Crystal & Space group & Theory & ρ(300 K) [μΩ·cm] \\
\hline
HfTaAg & P4/nmm & PBEsol & 25.2 \\
Ti-Ir compound Ti$_{2}$Ir & I4/mmm & r²SCAN & 9.4 \\